Simulation summary

Within DLPNO-CCSD(T)/CBS//B3LYP-D4 plus ωB97M-V/SMD solvation, the aqueous cleavage of the Si-O bond of Si(OH)F2-OSiH3 (a cluster model of SiO2) by F⁻ (1 further explicit water, etchant at 1 mol/L, associative path) (remark: this method missed its lab check; the change with temperature is unreliable; with so few waters the separated reactants lie too high, so the etchant seems too reactive) is found to have a log10 of the Eyring rate per bond in s⁻¹ (80 °C, 1 mol/L of etchant) of 1.2.
gaseous HfCl2Br2 (name: dibromodichlorohafnium) was studied in ωB97M-V//ωB97X-D3(BJ), where its change in the cation's energy on relaxing from the neutral's geometry equals -0.59 eV and its change in the anion's energy on relaxing from the neutral's geometry equals -0.55 eV.
the gas-phase reaction ZrCl3(OCH2CF3) → ZrCl3 + OCH2CF3 was studied in a collision-limit estimate on ωB97M-V//PBE0-D3(BJ) (remark: not checked against measurements), where its log10 of an upper bound on the high-pressure rate constant in s⁻¹ (200 °C) equals -33.7, its log10 of an upper bound on the high-pressure rate constant in s⁻¹ (300 °C) equals -24.4 and its log10 of an upper bound on the high-pressure rate constant in s⁻¹ (400 °C) equals -17.9.
A Cl atom (bonded to Ta) of intact adsorbed TaCl5 on a-HfO2 (6.7 OH/nm²) (at a coverage of 0.84/nm²) was studied in r²SCAN on r²SCAN+rVV10 geometries (remark: one small patch, and a learned potential made the glass; a bond of the surface opens), where its Bader charge of Cl (ground state) equals -0.54 e, its Bader charge of Cl (with the core hole, counting its charge) equals 0.10 e and its adsorbate's gain of Bader electrons with the core hole (which overstates the charge transfer) equals 0.14.